Calculated properties

| crystal | case | method | remark | singlet–triplet electronic energy gap (E$_S$ − E$_T$) [eV] |
|---|---|---|---|---|
| gaseous TiCl2(NEt2)⁻ | triplet, anion of: dichloro(diethylamido)titanium | PBE0-D3(BJ)//ωB97X-D3(BJ) | the singlet is spin-contaminated, so the true gap may differ much | 0.30 |